First-principles data

In3Al2P5 (R3m), +0.8% uniaxial strain along [0001]
functional: MACE-MPA-0 (machine-learned potential)
atomic volume: 24.2 Å³ per atom

Mg₂SSe (P3m1)
functional: DFT (PBE)
calculated bandgap energy: 2.76 eV

NaVF₄ (P2₁/c)
functional: PBE+U
highest spin moment of any atom: 1.900 Bohr magnetons

Au₂ClI (P3m1)
functional: DFT (PBEsol)
remark: doubtful
frequency of the lowest Γ-point optical mode (negative values denote imaginary frequencies): -57.82 cm-1

lanthanum scandium oxide (I4/mcm)
functional: MACE-MPA-0+D3(BJ) (machine-learned potential)
frequency of the lowest Γ-point optical mode (negative values denote imaginary frequencies): -162.1 cm-1

RbLiF2 (C2/c), +2.4% uniaxial strain along [100], other dimensions held
functional: PBE+D3(BJ)
calculated bandgap energy: 6.39 eV

PbSnSeTe (P4/mmm)
functional: DFT (PBEsol)
atomic volume: 30.1 Å³ per atom

Bi₄As (I4/mmm)
functional: MACE-MPA-0 (machine-learned potential)
remark: doubtful: it relaxed to a cell whose proportions differ from the given one's by over 8%
atomic volume: 29.5 Å³ per atom